Relaxed structures from a DFT study of La on Zr's site next to Ta on Hf's site in HfZrO4 (Pc); polar orthorhombic phase, Hf and Zr in alternate (001) planes

They can include metastable forms, forms that only their symmetry keeps from distorting, and reference structures, such as a clean host or a free molecule. Many lattices were held, and may come from another functional. Learned potentials proposed many of the starting structures, and made any amorphous part.

A supercell with the defect (23 Hf, 1 La, 96 O, 1 Ta and 23 Zr atoms, charge +1, net moment 1 μB), relaxed in HSE06:
144
Lattice="-5.2731 -10.1022 5.0861 -5.25 5.0511 -10.1482 5.2808 -5.0511 -10.1641" pbc="T T T"
La -0.008 -1.312 -17.734
O -1.377 -4.821 -16.498
O -1.483 0.126 -16.39
O -0.793 -2.195 -15.628
Hf -2.434 -6.21 -15.23
Hf 0.228 -3.912 -15.174
Ta -2.432 -1.185 -15.192
O -3.809 -5.225 -13.966
O -1.185 -4.855 -13.955
O -3.757 -0.213 -13.999
O -1.182 0.179 -13.957
O -4.549 -7.91 -13.416
O -1.902 -7.208 -13.444
O -4.566 -2.897 -13.413
O 0.723 -2.89 -13.386
O -2.002 -2.1 -13.378
Zr -2.744 -8.873 -12.669
Zr -5.407 -6.235 -12.671
Zr -0.138 -6.236 -12.673
Zr -2.782 -3.866 -12.676
Zr 2.518 -3.864 -12.664
Zr -0.123 -1.177 -12.697
Zr -2.749 1.197 -12.684
O -1.356 -9.905 -11.41
O -4.04 -5.198 -11.409
O 1.24 -5.235 -11.406
O -1.393 -4.855 -11.41
O 3.884 -4.896 -11.436
O -4.017 -0.215 -11.444
O -1.381 0.192 -11.401
O -3.921 -10.148 -11.308
O -3.354 -7.815 -10.878
O -5.987 -7.26 -10.872
O -0.714 -7.239 -10.876
O -3.341 -2.852 -10.861
O 1.929 -2.866 -10.857
O -5.987 -2.197 -10.885
O -0.708 -2.199 -10.88
O -3.36 2.201 -10.893
Hf -5.122 1.114 -10.292
Hf 0.189 -8.922 -10.158
Hf 2.81 -6.22 -10.153
Hf 0.196 -3.889 -10.15
Hf -2.393 -1.202 -10.177
Hf -2.433 -11.239 -10.144
Hf -5.047 -8.879 -10.1
Hf -2.44 -6.193 -10.135
Hf -5.083 -3.862 -10.138
O -1.197 -9.928 -8.889
O 1.407 -5.261 -8.883
O -3.83 -5.209 -8.881
O -6.456 -4.866 -8.884
O -1.195 -4.853 -8.882
O 3.986 -4.782 -8.934
O -3.828 -0.186 -8.86
O -6.479 0.137 -8.935
O -1.171 0.176 -8.872
O -3.821 -10.286 -8.839
O -1.919 -12.292 -8.366
O 3.256 -7.321 -8.435
O 0.718 -2.891 -8.352
O -1.922 -2.159 -8.356
O -4.506 1.719 -8.396
O 0.673 -7.96 -8.324
O -4.546 -7.912 -8.33
O -7.179 -7.226 -8.344
O -1.93 -7.218 -8.342
O -4.548 -2.836 -8.345
O -7.188 -2.18 -8.34
Zr 2.464 -8.956 -7.662
Zr -0.156 -11.292 -7.6
Zr -2.769 -8.915 -7.583
Zr -5.41 -6.212 -7.605
Zr -0.154 -6.244 -7.611
Zr -8.056 -3.856 -7.602
Zr -2.774 -3.857 -7.604
Zr 2.493 -3.885 -7.625
Zr -5.427 -1.17 -7.585
Zr -0.117 -1.212 -7.603
Zr -2.646 1.157 -7.544
O -4.041 -10.292 -6.313
O 1.224 -10.231 -6.335
O -1.409 -9.929 -6.326
O 1.248 -5.27 -6.315
O -9.299 -5.225 -6.329
O -4.033 -5.231 -6.334
O -1.395 -4.875 -6.342
O -6.66 -4.844 -6.334
O -3.989 -0.196 -6.303
O -1.372 0.146 -6.293
O -3.456 2.292 -5.887
O -0.727 -12.3 -5.802
O -3.348 -7.911 -5.783
O -0.718 -7.258 -5.794
O -5.98 -7.241 -5.795
O -3.34 -2.871 -5.786
O 1.904 -2.852 -5.803
O -8.629 -2.809 -5.818
O -5.978 -2.17 -5.786
O -0.72 -2.223 -5.804
O 1.939 -7.802 -5.745
Hf 0.184 -13.97 -5.059
Hf -2.452 -11.286 -5.051
Hf -5.074 -8.921 -5.066
Hf 0.16 -8.929 -5.059
Hf -7.696 -6.212 -5.096
Hf -2.446 -6.222 -5.076
Hf -5.079 -3.868 -5.07
Hf 0.195 -3.884 -5.082
Hf -2.442 -1.206 -5.047
O -8.991 -5.123 -3.861
O -3.83 -10.282 -3.799
O -1.194 -9.921 -3.814
O -3.816 -5.224 -3.816
O -6.419 -4.882 -3.806
O -1.17 -4.9 -3.829
O -3.817 -0.173 -3.79
O -1.188 0.165 -3.804
O -4.584 -7.924 -3.263
O -7.266 -7.213 -3.268
O -1.943 -7.24 -3.275
O -4.559 -2.857 -3.281
O 0.702 -2.915 -3.258
O -1.913 -2.194 -3.259
O -1.945 -12.253 -3.237
Zr -0.169 -6.275 -2.554
Zr -2.796 -8.925 -2.523
Zr -5.421 -6.232 -2.529
Zr -2.805 -3.866 -2.541
Zr -0.138 -1.184 -2.532
O -1.419 -9.918 -1.253
O -4.045 -5.25 -1.256
O -1.422 -4.884 -1.295
O -4.044 -10.292 -1.247
O -6.051 -7.296 -0.756
O -3.374 -7.918 -0.715
O -3.375 -2.858 -0.742
O -0.709 -2.197 -0.689
Hf -2.459 -11.281 0
Hf -5.085 -8.932 0.023
Hf -2.467 -6.241 -0.001
O -3.839 -10.294 1.272
O -3.858 -5.256 1.258
O -4.576 -7.92 1.801
